{"formula": "ordered Sn0.375Ge0.625S", "sg": "Cm", "case": "Cm order with 12% unlike pairs", "xc": "SOGGA", "remark": "doubtful: it includes the strain energy of another functional's geometry", "total energy minus that of the Cm configuration in which 25% of pairs are unlike [meV/atom]": -0.022}